zinc at the coincidence-lattice interface of copper (111) with the oxygen-terminated (0001) face of α-quartz SiO2, most energetically favourable site, 1 impurity atom per 0.66 nm², cell matching 4:1, misorientation 0°, strain on SiO2 2.8%/2.8% | r2SCAN (remark: an idealized interface, with no sites tried inside the SiO2) | minimum Zn-O distance from the solute 2.03 Å | minimum Zn-Cu distance from the solute 2.52 Å | atoms-in-molecules (AIM) charge of the Zn solute atom 0.52 e | V_Voronoi of the Zn solute 12.2 Å³